Calculated properties

[MVS] Ag3BiSe4 (I-42m, tetragonal), biaxially strained by +1.2% in the (001) plane: density of electronic states g(E) within roughly 0.2 eV on either side of the Fermi level = 0.449 states/eV per atom
[BEEF-vdW] FeAg2ZnO4 (P2/m), spins up-up-down: largest local magnetic moment (spin contribution) = 1.832 Bohr magnetons, energy relative to the FM-initialized state = -12.38 meV per Fe atom